Computed values

Calculations on the Sc2O3(100)/AuBr(001) interface with r2SCAN+rVV10 yield a work of separation of 0.587 J/m², a shortest distance across of 2.04 Å and an interface dipole of -0.301 eV. Calculations on GaAs(110) contacted by Ti3Al(0001) with r2SCAN+rVV10 with HSE06 band edges (remark: this method failed a lab check: a barrier's change between two metals on one substrate) yield an electron barrier of 0.449 eV and a hole barrier of 0.856 eV. With r2SCAN+rVV10 with HSE06 band edges, we obtain for the ZrSeS/PdSe2 vdW heterojunction (remark: this method failed a lab check: barrier for holes) a hole barrier from the lower sheet into the upper of 0.204 eV. Calculations on TiAl(101) on top of AlF3(01−12) (rhombohedral trifluoride structure) with r2SCAN+rVV10 (remark: this method failed a lab check: a work of adhesion's change between two substrates) yield a work of separation of 0.850 J/m², a work of adhesion (at most twice the metal's surface energy) of 0.848 J/m² and a contact angle of 126 degrees. With r2SCAN+rVV10, we obtain for the Na2S(111)/SnSe(100) [Pnma] interface a work of separation of 0.363 J/m², a shortest distance across of 3.04 Å and an interface dipole of -1.16 eV. Calculations on the orthorhombic SrZrO3(010)/BaSnO3(100) interface with r2SCAN+rVV10 with HSE06 band edges yield a valence offset (film less substrate) of 0.0641 eV and a conduction offset (film less substrate) of 2.78 eV. With HSE06 with r2SCAN's spin-orbit shift, we obtain for PtSe2 on MoS2 a calculated lower sheet's gap of 2.07 eV and a calculated upper sheet's gap of 1.74 eV. Calculations on the tetragonal MoO2(100)/AlPO4(10-10) interface with r2SCAN+rVV10 yield a shortest distance across of 1.77 Å and an interface dipole of 0.124 eV. With DFT-r2SCAN, we obtain for cubic Cd2In3Sn3O12 in I2_13, No. 199 a magnetic moment of 0.00 μB per atom. With r2SCAN+rVV10 with HSE06 band edges, we obtain for the CaTiO3(001)/Bi2Al4O9(010) interface a valence offset (film less substrate) of -0.206 eV and a conduction offset (film less substrate) of -0.139 eV. Calculations on CoSi2 on top of BP(110) with r2SCAN with HSE06 band edges (remark: this method failed a lab check: a barrier's change between two contacts on one III–V crystal; this method failed a lab check: a barrier's change between two nitrides or other such compounds on Si or Ge) yield an electron barrier of 1.20 eV and a hole barrier of 0.746 eV. With r2SCAN+rVV10, we obtain for Fm-3m Al(111) on Pnma BaBr2(001) a shortest distance across of 2.73 Å and an interface dipole of 0.461 eV.